Calculated properties

When lithium cuprate (Li₂CuO₂) [Immm, No. 71] (ion: Li, by: vacancy) is calculated with the learned potential PET-OMat (on structures that it relaxed and DFT didn't), the E_m for Li vacancy migration (ML potential) is 0.42 eV and the 3D percolation barrier for lithium vacancy hopping, computed with a machine-learning force field (MLFF) is 0.96 eV.